DFT results

Q: What does HSE give for interstitial H near the interface of SiO2 on the polar faces of 4H-SiC (1.5 Å into the amorphous SiO2 from interface 2, the C face, (000-1), of 4H-SiC against SiO2, bonded to 2 O at charge +1, bonded to 1 O at charge -1) (remark: one site in one model; includes a wider rearrangement of the stack; the H stays a proton, with its electrons on the stack's own atoms; not converged with the cell's size; its depth differs with its charge; this method missed its lab check)?
A: The (+1/-1) charge transition level above the VBM of 4H-SiC is 1.75 eV, the +1/-1 ionization level below the CBM of 4H-SiC is 1.39 eV, the E(+1/-1) − EV, with EV of amorphous SiO2 is 4.04 eV and the (+1/-1) charge transition level below the CBM of amorphous SiO2 is 3.44 eV.